Within r2SCAN+rVV10, In₂MgS₂ (P-3m1, No. 164) is found to have a density of 4.74 g/cc, a cohesive energy E_c of 3.51 eV atom⁻¹ and a N(E_F) of 0.147 per eV per atom. In₃Sc₂ (P4/m, No. 83) was studied in DFT (r2SCAN), where its K_0 equals 69 GPa.